Calculated properties

| compound | space group | system | method | remark | result |
|---|---|---|---|---|---|
| hydrogenated silicon-rich silicon nitride (SRN, a-SiN:H, H atomic fraction 13%) represented by Si52N56H16 | - | reaction Si-N + H2 → Si-H + H-N of one molecule with one Si-N bond, at the saddle point of the reaction at a single typical 1.75 Å bond, target Si 4-fold coordinated by N, leaving N 3-fold by Si at 125° and 127° to the bond | r²SCAN+rVV10 | the glass is a bond-switching model; other bonds change too; the highest of 2 saddles; a higher saddle may lie on the way | Bader charge of the attacked Si 3.08 e; Bader charge of the leaving N -2.13 e; Bader charge of the molecule's attacking H -0.56 e; Bader charge of the transferred H 0.39 e |
| Ir(111) (clean surface) | - | Ta atom (in Cl4Ta; bonded to 4 Cl, and to 3 Ir of the surface) of the adsorbed product of the step TaCl5 → TaCl4* + Cl*, 0.98 nm⁻² coverage | r²SCAN ΔSCF on r²SCAN+rVV10 geometries | not checked against measurements; the product may have lower forms; less sure for a transition metal in a compound | core-level Ta 4f7/2 binding-energy shift (relative to Ta bonded to 5 Cl in gaseous TaCl5, after adding the adsorbate-free surface's work function) -3.81 eV; initial-state part of the Ta 4f7/2 shift (relative to Ta bonded to 5 Cl in gaseous TaCl5, after adding the adsorbate-free surface's work function) -0.82 eV; final-state (screening) part of the Ta 4f7/2 shift (relative to Ta bonded to 5 Cl in gaseous TaCl5, after adding the adsorbate-free surface's work function) -2.99 eV |
| gas-phase reaction ZnCl(NHEt) → ZnCl(NH2) + C2H4 | - | - | r²SCAN-D4//PBE0-D3(BJ) | not checked against measurements | activation enthalpy at 298 K (one step) 248.5 kJ/mol |
| the reaction BHOH* → BH* + OH* on W(110) | - | - | optB88-vdW//rev-vdW-DF2 | not checked against measurements | reaction energy (each species adsorbed separately) -0.11 eV |
| interstitial Na in amorphous Y2O3 | - | q = +1, mean over supercells | RPA on r²SCAN's orbitals | not checked against measurements; a learned potential made the glass; from 1 of 2 cells | change from r2SCAN in the barrier to migrate 10 Å from its lowest site 0.01 eV |
| interstitial H near the interface of pseudomorphic Al0.25Ga0.75N on GaN(0001) | - | 2.5 Å into the Al0.25Ga0.75N from interface 1, the Ga face, (0001), of GaN against Al0.25Ga0.75N, bonded to 1 Ga + 1 N at charge +1, bonded to 1 Al + 2 Ga at charge -1 | TASK | one site in one model; a metastable level in HSE06; the same calculation in HSE06 missed its lab check | transition level above valence band of GaN (0/-1) 1.41 eV |
| rhodium metal | Fm-3m | unsupported (111) film with a thickness of 1.1 nm, made, 5 layers of atoms, upper face decorated with ordered hydrogen adatoms at an areal density of 8 nm⁻² | DFT-r2SCAN | not checked against measurements; magnetic here, unlike the bulk, perhaps spuriously | adsorption energy per H atom (against ½ H2, negative if bound, without zero-point energy) -0.59 eV |
| missing O atom near the interface of an Al2O3 film on Si(001) | - | 0.2 Å into the amorphous Al2O3 from interface 1, the upper (001) face of Si against Al2O3, total charge 0, reaction: among the atoms of the O vacancy + H2, a step that breaks Si-Si, Al-O, O-Al, O-Al and H-H and forms Si-H, Si-H, Si-H and Al-H | RPBE | one path at one site in one model; not checked against measurements | energy of the initial state relative to the neutral site alone and H2 in the gas 0.59 eV; energy of the final state relative to the neutral site alone and H2 in the gas 1.22 eV |
| BCl3 on an amorphous Al2O3 film surface with [OH] = 7.2 nm⁻² | - | associative (non-dissociative) adsorption at 0.90 nm⁻² | r²SCAN+rVV10 | not checked against measurements; one small patch, and a learned potential made the glass; the surface is metastable, as it has a lower form; a bond of the surface opens | adsorption energy (negative if bound) -1.87 eV |
| isolated S⁰–As⁰ atom pair | - | lowest-energy electronic state found | scalar-relativistic r²SCAN | - | energy of the next electron configuration found above the lowest (0.35 Å apart) 0.29 eV; energy of the next electron configuration found above the lowest (0.4 Å apart) 0.25 eV; energy of the next electron configuration found above the lowest (0.45 Å apart) 0.55 eV; energy of the next electron configuration found above the lowest (0.5 Å apart) 0.53 eV; energy of the next electron configuration found above the lowest (0.6 Å apart) 0.25 eV; energy of the next electron configuration found above the lowest (0.7 Å apart) 0.95 eV |
| gaseous PO⁻ | - | anion of: phosphorus monoxide | ωB97M-V//ωB97X-D3(BJ) | - | ground-state spin multiplicity 3 |
| elementary step H2O* + * → OH* + H* on tetragonal MoSi2(112) with Si termination | - | - | harmonic transition-state theory on rev-vdW-DF2 | this method missed its lab check on barriers | log10 of the forward rate constant in s⁻¹ (200 °C) 9.3; log10 of the forward rate constant in s⁻¹ (300 °C) 9.7; log10 of the forward rate constant in s⁻¹ (400 °C) 10.1; log10 of the backward rate constant in s⁻¹ (300 °C, per site at unit coverages) -2.8; log10 of the reaction probability per collision from the gas (300 °C) -2.0 |
| amorphous SiO2 with 4.1 OH per nm² | - | reaction O-H* + Hf(OtBu)4 → O-Hf(OtBu)3* + tBuOH (Hf(OtBu)4 = tetrakis(tert-butoxo)hafnium) at a full inhibitor layer of butylphosphonic acid (bound by BuPO3H2 + OH* → PC4H10O3* + H2O; 3.4 per nm²), less one molecule per cell,, 1.45 nm² cell | HSE06-D3(BJ)//r²SCAN+rVV10 | not checked against measurements; from a constrained structure, not a true saddle; one patch of a glass that a learned potential made; the slab has a lower form | transition-state energy (relative to the separated reactants) 0.92 eV; activation barrier (from the adsorbed state) 1.99 eV |
| amorphous oxide of Ga and Zn in the atomic ratio 1:1 | - | O atom (bonded to 1 Ga and 2 Zn; 3.99 Å from the defect) at interstitial H (charge -1; as a hydroxyl; nearest metals Ga at 2.5 Å, Ga at 2.5 Å, Zn at 2.5 Å, Zn at 2.6 Å and Zn at 2.8 Å) | LAK on r²SCAN geometries | such values missed their lab check; a learned potential made the glass; metals trap two of the electrons, and in HSE06 such forms are almost never as stable as charge +1 | quadrupole coupling C_Q of ¹⁷O 4.45 MHz |
| O at an interstitial site in amorphous In-Ga-Zn oxide (In:Ga:Zn = 3:1:1 at. ratio) | - | at a site where it rests at charge 0 as a peroxide ion, with O bonded to In at 2.16 Å, In at 2.26 Å, In at 2.42 Å, and O bonded to In at 2.23 Å, In at 2.30 Å, In at 2.35 Å | DFT-HSE06 | a learned potential made the glass; not checked against measurements, and a related check on crystals missed; a single hole may be bound too weakly; one site in one model | transition level below conduction band (0/-1) 0.02 eV; transition level below conduction band (-1/-2) 0.81 eV; transition level above valence band (0/-1) 2.27 eV; transition level above valence band (-1/-2) 1.48 eV |
| surface reaction SiH2CH3* → SiHCH3* + H* on the Si-terminated PtSi(011) surface (axes b < a < c) | - | - | optB88-vdW//rev-vdW-DF2 | not checked against measurements | reaction energy (each species adsorbed separately) -0.16 eV |